First-principles data

[ωB97M-V/SMD//B3LYP-D4] the fifth transition state in the aqueous cleavage of the Si-N bond of Si(NH2)2F-NHSiH3 (a cluster model of silicon nitride) by HF, 4 further explicit waters, etchant at 1 mol/L, associative path; at this point: H transfer (remark: a structure keeps a stray imaginary mode; the vibrations don't confirm a saddle): Si–N(leaving group) Wiberg bond index = 0.42, IAO atomic charge at the Si centre = 1.84 e, leaving N atom charge (IAO) = -0.94 e
[ωB97M-V/SMD//B3LYP-D4] second transition state in the aqueous cleavage of the Si-N bond of Si(NH2)3-NHSiH3 (a cluster model of silicon nitride) by H2O2 (keeping its O-O bond), 3 further explicit waters, etchant at 1 mol/L, associative path; at this point: H transfer: Si–N(leaving group) Wiberg bond index = 0.51, IAO atomic charge at the Si centre = 1.71 e, leaving N atom charge (IAO) = -1.03 e
[ωB97M-V/SMD//B3LYP-D4] the first intermediate in the aqueous cleavage of the Si-N bond of Si(NH2)3-NH2 (a cluster model of silicon nitride) by HF with acetic acid, 3 further explicit waters, etchant at 1 mol/L, its parts already together, associative path; at this point: adduct: Si–N(leaving group) Wiberg bond index = 0.41, IAO atomic charge at the Si centre = 1.78 e, leaving N atom charge (IAO) = -0.78 e, Wiberg bond order of the new Si–F bond = 0.49
[ωB97M-V/SMD//B3LYP-D4] fourth transition state in the aqueous cleavage of the Si-N bond of SiF-NH at a corner of the cage Si4(NH)6, whose other corners bear H (a cluster model of silicon nitride) by water (helped by H3PO4), 3 further explicit waters, etchant at 1 mol/L, associative path; at this point: Si-N breaks: Si–N(leaving group) Wiberg bond index = 0.19, IAO atomic charge at the Si centre = 1.87 e, leaving N atom charge (IAO) = -1.00 e
[ωB97M-V/SMD//B3LYP-D4] TS3 (Si–N bond cleavage by H3PO4, Si nitride model cluster Si(NH2)(OH)2-N(SiH3)2, aqueous phase), 3 further explicit waters, etchant at 1 mol/L, associative path; at this point: Si-N breaks: Si–N(leaving group) Wiberg bond index = 0.19, IAO atomic charge at the Si centre = 1.89 e, leaving N atom charge (IAO) = -1.14 e
[ωB97M-V/SMD//B3LYP-D4] the second transition state in the aqueous cleavage of the Si-N bond of SiF3-NHSiH3 (a cluster model of silicon nitride) by HF, 3 further explicit waters, etchant at 1 mol/L, associative path; at this point: 2 H transfers: Si–N(leaving group) Wiberg bond index = 0.63, IAO atomic charge at the Si centre = 2.03 e, leaving N atom charge (IAO) = -1.09 e
[ωB97M-V/SMD//B3LYP-D4] third transition state in the aqueous cleavage of the Si-N bond of Si(OSiH3)2(NH2)-NHSiH3 (a cluster model of silicon oxynitride) by OH⁻, 3 further explicit waters, etchant at 1 mol/L, associative path; at this point: Si-N breaks: Si–N(leaving group) Wiberg bond index = 0.19, IAO atomic charge at the Si centre = 1.83 e, leaving N atom charge (IAO) = -0.99 e
[ωB97M-V/SMD//B3LYP-D4] the first intermediate in the aqueous cleavage of the Si-N bond of Si(NH2)2F-NHSiH3 (a cluster model of silicon nitride) by water (helped by F⁻), 3 further explicit waters, etchant at 1 mol/L, associative path; at this point: adduct: Si–N(leaving group) Wiberg bond index = 0.73, IAO atomic charge at the Si centre = 1.79 e, leaving N atom charge (IAO) = -1.18 e, Wiberg bond order of the new Si–O bond = 0.48